crystal; system; method; remark; zero-point shift in the permeation activation energy relative to F2(g) [eV]
one fluorine atom introduced into the amorphous Ta4N structure; mean over cells; r2SCAN; "not checked against measurements; a learned potential made the glass"; 0.02